Calculated properties

* GaSe, V_Ga^{×} center in a sheet, cell size N_atoms = 32: DFT-PBEsol height difference Δz between the highest and lowest atoms 3.907 angstrom, average nearest-neighbor outward relaxation at the defect site -0.366 angstrom, maximum host-atom displacement Δr_max 0.849 angstrom